According to DFT-r2SCAN, a neutral Co-site vacancy in tetragonal CoAgCu$_{4}$ in P4mm (54 atoms per supercell) has a mean radial shift ⟨Δr⟩ of the defect's first neighbours (negative if inward) of -0.036 angstrom and a largest displacement magnitude among host-lattice atoms of 0.067 angstrom.